Calculations on a neutral Ge-on-Te antisite (next to 3 Bi and 3 Ge) in a sheet of ScGeBiTe4 (28-atom cell) with DFT (PBEsol) (remark: doubtful) yield a work function of 5.78 eV.
With r2SCAN+rVV10, we obtain for a 2D sheet of ordered Hf0.5Ti0.5Se2 [No. 12] (2 layers) a theoretical band gap E_g of 0.16 eV.
With DFT (PBEsol), we obtain for S-site N (N_S) (site 1 of 4) in Mo3 S8 Ta1 [No. 187] (3.12% N) a N(E) within ~0.4 eV of E_F of 0.175 states/eV per atom.
Calculations on Mg3 P1 Sb1 [No. 67] with hybrid DFT (HSE06) yield a theoretical band gap E_g of 0.00 eV.